Q: What does MACE-MPA-0 (machine-learned potential) give for tetragonal indium gallium telluride (In3GaTe4) [I422, tetragonal] (-1.6% [001] uniaxial strain)?
A: The energy relative to the unstrained structure is 1.221 meV per atom and the uniaxial stress σ (positive in tension) is -0.756 GPa.

Q: What does PBEsol give for rhombohedral LaInO3 (lanthanum indate) [R-3c, rhombohedral] (-1% [0001] uniaxial strain)?
A: The energy relative to the unstrained structure is 0.692 meV per atom and the uniaxial stress σ (positive in tension) is -1.553 GPa.